{"formula": "VNi7Ge2", "sg": "#139", "xc": "SevenNet-0 (machine-learned potential)", "volume [Å³ per atom]": 12.7}
{"formula": "LaCo", "sg": "#194", "xc": "DFT-PBEsol", "volume [Å³ per atom]": 21.5}